crystal; space group; case; method; result
orthorhombic BeZn₄Se₃Te₂; Imm2; -; HSE06; "calculated largest Eg near the Fermi energy 2.132 eV; calculated HOMO-LUMO energy gap ΔEHL 2.132 eV"
tetragonal In₈N₃As₅; I4̄m2; sulfur dopant on an arsenic site (site 2 of 2), sublattice concentration 1/10; PET-MAD-S 1.6 (machine-learned potential); substitutional energy -1.26 eV